Computed values

Calculations on the point defect Cr_Re in W6Re (#2) (1 in 4) with DFT-PBEsol yield a mean density of states in a window of roughly ±0.4 eV centred on EF of 0.633 states/eV per atom. Calculations on Ta3V3AsP5 (#8) with DFT-PBEsol yield a mean density of states in a window of roughly ±0.4 eV centred on EF of 0.327 states/eV per atom. With vdW-DF-cx, we obtain for the point defect V_Ti^0 in 1T-titanium ditelluride (27-atom cell) a mean density of states in a window of roughly ±0.4 eV centred on EF of 0.510 states/eV per atom. Calculations on C substituting for B (site 1 of 2) in YSc3B8 (P6/mmm) (1 in 16) with AM05 yield a mean density of states in a window of roughly ±0.4 eV centred on EF of 0.300 states/eV per atom. Calculations on the point defect Cd_Al (site 2 of 2) in Al4Zr2C5 (#166) (8.33% Cd) with DFT (r2SCAN) yield a mean density of states in a window of roughly ±0.4 eV centred on EF of 0.174 states/eV per atom. Calculations on the point defect V_Si^0 in Li2Si (#166) (24-atom cell) with DFT-PBE yield a mean density of states in a window of roughly ±0.4 eV centred on EF of 0.265 states/eV per atom. Calculations on TaWMo2Se8 (#25) with PBE+D3(BJ) (remark: doubtful) yield a mean density of states in a window of roughly ±0.4 eV centred on EF of 0.256 states/eV per atom. With DFT (LDA), we obtain for Ta3WO8 (#12) a mean density of states in a window of roughly ±0.4 eV centred on EF of 0.406 states/eV per atom. Calculations on the point defect Pt_Si^0 (4-fold site) in Pt2Si3 (#194) (30-atom cell) with DFT-PBE yield a mean density of states in a window of roughly ±0.4 eV centred on EF of 0.285 states/eV per atom. With DFT (LDA), we obtain for the point defect Zn_Si (next to 2 Si, 4 Ti and 3 Zr) in ordered Zr0.5Ti0.5Si (#11) (under +1% of biaxial strain in the (100) plane (on the ordered crystal's own axes), 25% Zn) a mean density of states in a window of roughly ±0.4 eV centred on EF of 0.599 states/eV per atom. Calculations on Mo3MnAl2 (#99) with revTPSS yield a mean density of states in a window of roughly ±0.4 eV centred on EF of 0.680 states/eV per atom. With vdW-DF-C09, we obtain for palladium diantimonide (PdSb2) (#205) a mean density of states in a window of roughly ±0.4 eV centred on EF of 0.346 states/eV per atom. With DFT (LDA), we obtain for Mg2AlB6 (Cmmm) a mean density of states in a window of roughly ±0.4 eV centred on EF of 0.153 states/eV per atom. Calculations on B2 AlCo (Pm-3m) with MS2 yield a mean density of states in a window of roughly ±0.4 eV centred on EF of 0.328 states/eV per atom. Calculations on the point defect Mn_Fe in Co2FeSi (#225) (1 in 8) with r2SCAN+rVV10 (remark: doubtful) yield a mean density of states in a window of roughly ±0.4 eV centred on EF of 0.237 states/eV per atom and a DOS spin polarization near EF of 25.09 %. Calculations on a neutral Th vacancy in ThSiS (I4/mmm) (30-atom cell) with r2SCAN+SOC yield a mean density of states in a window of roughly ±0.4 eV centred on EF of 0.264 states/eV per atom. With DFT-PBEsol, we obtain for the point defect Sb_Cu (3-fold site) in covellite copper(II) sulfide (16.7% Sb) (remark: doubtful: the cell's symmetry or starting geometry may have kept it from a lower structure) a mean density of states in a window of roughly ±0.4 eV centred on EF of 0.446 states/eV per atom. Calculations on the point defect Ge_P (site 2 of 2) in B6N3AsP2 (#8) (1 in 4) with GFN1-xTB (tight binding) yield a mean density of states in a window of roughly ±0.4 eV centred on EF of 0.056 states/eV per atom. With TPSS, we obtain for a neutral Pt vacancy in PtHg4 (Im-3m) (25-atom cell) a mean density of states in a window of roughly ±0.4 eV centred on EF of 0.338 states/eV per atom. With DFT (LDA), we obtain for the point defect Cr_V in V2CP MAX phase (25% Cr) a mean density of states in a window of roughly ±0.4 eV centred on EF of 0.657 states/eV per atom. With DFT-PBEsol, we obtain for LiLaGa6 (#123) a mean density of states in a window of roughly ±0.4 eV centred on EF of 0.403 states/eV per atom. Calculations on the point defect V_P^0 in phosphorus (P) (#64) (48-atom cell) with PBE+D3(BJ) yield a mean density of states in a window of roughly ±0.4 eV centred on EF of 0.107 states/eV per atom. Calculations on the point defect V_In^0 in silver indium telluride (AgInTe2) (#160) (28-atom cell) with DFT (r2SCAN) yield a mean density of states in a window of roughly ±0.4 eV centred on EF of 0.341 states/eV per atom. With DFT (r2SCAN), we obtain for the point defect O_N in TaWCN (#25) (under -2% of biaxial strain in the (001) plane (on the ordered crystal's own axes), 25% O) a mean density of states in a window of roughly ±0.4 eV centred on EF of 0.112 states/eV per atom. Calculations on the point defect Ge_B (next to 4 N) in B4N3As (#25) (25% Ge) with DFT (LDA) yield a mean density of states in a window of roughly ±0.4 eV centred on EF of 0.112 states/eV per atom. With r2SCAN+D3(BJ), we obtain for Bi substituting for Se in ZrSnS2Se2 (P2/m) (1 in 8) a mean density of states in a window of roughly ±0.4 eV centred on EF of 0.172 states/eV per atom. Calculations on lithium aluminide (LiAl) (#141) (under -0.75% of biaxial strain in the (001) plane) with AM05 (remark: doubtful: the k-mesh, or the interpolation on it, may be too coarse) yield a mean density of states in a window of roughly ±0.4 eV centred on EF of 0.172 states/eV per atom. Calculations on the point defect Mo_Ta in TaNbN (#156) (1 in 9) with DFT-PBEsol yield a mean density of states in a window of roughly ±0.4 eV centred on EF of 0.434 states/eV per atom. With DFT-PBEsol, we obtain for a neutral Sc-on-Ta antisite in ScTaInC (P63mc) (under +0.8% of biaxial strain in the (0001) plane, 32-atom cell) a mean density of states in a window of roughly ±0.4 eV centred on EF of 0.364 states/eV per atom. Calculations on Ga3AsSb2 (#156) with revPBE (remark: doubtful) yield a mean density of states in a window of roughly ±0.4 eV centred on EF of 0.043 states/eV per atom. Calculations on Co6MoSi6 (P6/mmm) with DFT (LDA) yield a mean density of states in a window of roughly ±0.4 eV centred on EF of 0.672 states/eV per atom. Calculations on the point defect Zr_Hf in C15 HfZn2 (#227) (1 in 8) with r2SCAN+SOC yield a mean density of states in a window of roughly ±0.4 eV centred on EF of 0.893 states/eV per atom.